LaAuGe (P6<sub>3</sub>mc), (10-10) facet, top layer Au (out of AuGe), then Ge (out of AuGe) and 2 La by r2SCAN => mean tensile surface stress (τ<sub>11</sub> + τ<sub>22</sub>)/2 0.0 N/m